Computed values

* Ca1 O2 V1 in C2/m: r²SCAN+U (remark: the magnetic order is undecided) maximum local magnetic moment 2.22 μB, volume magnetization μ0M 0.00 T, energetic preference for ferromagnetism over the lowest-lying alternative ordering -119 meV per magnetic atom